We ran WC on Ti2WCu (space group P4/mmm) and found that its density of states within about 0.2 eV of the Fermi energy is 0.967 states/eV per atom and its average electron speed at the Fermi level is 3.296 10⁵ m/s.

When cuprite cuprous oxide (+3% [110] uniaxial strain, lateral dimensions fixed) is calculated with hybrid DFT (HSE06), the computed smallest direct gap is 1.969 eV. Measurements on unstrained Cu2O (cuprite, Pn-3m) find a band gap of 2.2 eV.

When B2 NiMn (space group Pm-3m) is calculated with HSEsol, the density of states within about 0.2 eV of the Fermi energy is 0.130 states/eV per atom, the spin polarization around the Fermi energy is 100 % and the maximum site-projected spin moment is 4.030 μB.

We ran hybrid DFT (HSE06) on cubic Ba3InO (space group Pm-3m) (biaxially strained by +3% in the (001) plane) and found that its density of states within about 0.2 eV of the Fermi energy is 0.783 states/eV per atom.

We ran N12 on KNa2AuS2 (space group Pnnm) and found that its min. optical phonon freq. at Γ (imag. as negative) is 25.43 1/cm.

When cubic Cs2ZnSnCl6 (space group Fm-3m) is calculated with PET-MAD-S 1.6 (machine-learned potential), the longitudinal wave speed cL in a polycrystal is 3.688 km/s, the polycrystalline transverse sound velocity is 1.967 km/s and the ΘD (elastic) is 212.0 K.

When orthorhombic Zr3VN4 (space group Pmm2) (in the Zr3TiN4 lattice) is calculated with hybrid DFT (HSE06), the density of states within about 0.2 eV of the Fermi energy is 0.376 states/eV per atom.

We ran OFR2 on orthorhombic TaW3Mo4 (space group Pmmm) (biaxially strained by -0.75% in the (100) plane) and found that its density of states within about 0.2 eV of the Fermi energy is 0.509 states/eV per atom.